Calculated properties

amorphous In-Ga mixed oxide with a molar In-to-Ga ratio of 2:1, O atom (neighbours Ga at 1.92 Å (which has 5 O), In at 2.09 Å (5 O), In at 2.18 Å (6 O)), undefected host, quenched structure no. 4, broadening width 1 eV, energies corrected to reproduce the experimental peak in ZnO by r2SCAN with a full core hole (remark: such values missed their lab check; a learned potential made the glass) => onset energy of the oxygen K-edge NEXAFS spectrum at the 0.25 Mb level 531.41 eV, centroid energy of the O K-edge absorption spectrum between 528 and 548 eV 538.30 eV, E_peak (O K-edge XAS, peak 1 of 2) 534.1 eV, energy of the 2nd of 2 maxima in the oxygen K-edge X-ray absorption spectrum 538.8 eV